{"formula": "hydroxylated wurtzite ZnO(0001), with 5.6 bridging OH per nm²", "case": "O atom (in C4H13N2OSn; bonded to H and Sn, and to Zn of the surface; donating an H bond to O) of the adsorbed product of the step O-Sn(NMe2)3* + H2O → O-Sn(NMe2)2(OH)* + HNMe2 (earlier: Sn(NMe2)4 binds at O-H and loses NMe2 as HNMe2), coverage 0.92 per nm²", "xc": "r2SCAN ΔSCF on r2SCAN+rVV10 geometries", "remark": "its lab check passed, but had no case like this; the slab has an unscreened polarization field; the slab's own field lowers the top's lines by roughly 0.2 eV against the substrate's; the product may have lower forms", "O 1s binding energy (referenced to the vacuum level of the adsorbate-free surface, calibrated to one measured line) [eV]": 534.22, "O 1s CLS relative to the substrate component [eV]": 0.94, "initial-state part of BE(O 1s) − BE(substrate O 1s) [eV]": 0.03}
{"formula": "hydroxylated α-Al2O3(0001), with 15.3 bridging OH per nm²", "case": "O atom (in a molecule with no bond to the surface; bonded to C; one of 6 alike) of intact adsorbed dicobalt hexacarbonyl tert-butylacetylene, coverage 0.73 per nm²", "xc": "HSE06 ΔSCF on r2SCAN+rVV10 geometries", "remark": "its lab check passed, but had no case like this; less sure, as electrons probably drifted into a level that the hole pulls down", "O 1s binding energy (referenced to the vacuum level of the adsorbate-free surface, calibrated to one measured line) [eV]": 538.60, "O 1s CLS relative to the substrate component [eV]": 4.44}
{"formula": "amorphous HfO2 with 6.7 F atoms/nm²", "case": "O atom (bonded to H and C, and to Hf of the surface; donating an H bond to O) of intact adsorbed hexafluoroacetylacetone (enol), adsorbate coverage of 0.84 per nm²", "xc": "HSE06 ΔSCF on r2SCAN+rVV10 geometries", "remark": "its lab check passed, but had no case like this; one small patch, and a learned potential made the glass; the surface is metastable, as it has a lower form; a bond of the surface opens", "O 1s binding energy (referenced to the vacuum level of the adsorbate-free surface, calibrated to one measured line) [eV]": 539.66, "O 1s CLS relative to the substrate component [eV]": 4.03}
{"formula": "hydroxylated (001) face of monoclinic-phase ZrO2 bearing 7.5 bridging OH groups per square nanometer", "case": "surface O atom (bonded to 2 Zr, and to Si of the adsorbate; level with the adsorbate-free surface's top heavy atom) beside the adsorbed product of the step O-H* + SiMe3(NMe2) → O-SiMe3* + HNMe2, adsorbate coverage of 0.93 per nm²", "xc": "r2SCAN ΔSCF on r2SCAN+rVV10 geometries", "remark": "its lab check passed, but had no case like this; the product may have lower forms", "O 1s binding energy (referenced to the vacuum level of the adsorbate-free surface, calibrated to one measured line) [eV]": 535.50, "O 1s CLS relative to the substrate component [eV]": 0.48, "initial-state part of BE(O 1s) − BE(substrate O 1s) [eV]": -0.22, "O 1s XPS shift due to final-state effects, measured from the substrate's own peak [eV]": 0.70}